{"formula": "amorphous SiO2 with 4.1 OH/nm²", "case": "band of the O-H stretch of hydrogen-bonded OH bonded to Si (the lower in wavenumber of 2 such; one mode per cell) at the reacting site after the step O-H* + SiMe3Cl → O-SiMe3* + HCl, 1.5 nm² per periodic cell", "xc": "rev-vdW-DF2", "remark": "such values missed their lab check in r2SCAN+rVV10; one small patch, and a learned potential made the glass; the product may have lower forms", "harmonic vibrational frequency [cm-1]": 3284}
{"formula": "diamond cubic Si", "case": "hydrogen in an interstitial position neighboring hydrogen in an interstitial position, charge 0, nearly D2d symmetry, local vibrational mode: the 2nd highest of 4, mainly a rattling of the whole H2 molecule", "xc": "PBEsol at r2SCAN's lattice", "harmonic vibrational frequency (64-site supercell, single k-point) [cm-1]": 723}